Calculations on the (Al_{Hf}–Ti_{Hf}) defect complex in monoclinic HfO2 (space group P21/c) (charge 0, spin 1/2, about C1 symmetry, nucleus: Hf with 7 O at 2.04 to 2.26 Å, 3.65 Å from the atom with the most spin) with HSE06 hybrid DFT (remark: a lower, rearranged state exists) yield a N↑ − N↓ in the atom's Voronoi cell of -0.001 electrons and a Nd↑ − Nd↓ in the atom's PAW sphere of -0.001 electrons.

Calculations on the (Al_{Si}–F_{C}) defect complex in 4H-SiC (4H polytype, charge +1, spin 1/2, on the hexagonal site of Si and the quasi-cubic site of C, about Cs symmetry, nucleus: Si with 4 C at 1.88 to 1.92 Å, 2.91 Å from the atom with the most spin, mean of 2 alike) with PBEsol on HSE06 geometries (remark: this charge is never the stable one) yield a N↑ − N↓ in the atom's Voronoi cell of 0.011 electrons.